Zr3Nb3Au2 in R32 was studied in optB88-vdW (remark: doubtful: it includes the strain energy of another functional's geometry), where its energy relative to the composition-weighted average of Nb₃Au and Zr₃Au in their Pm3̄n forms equals -27.75 meV/atom.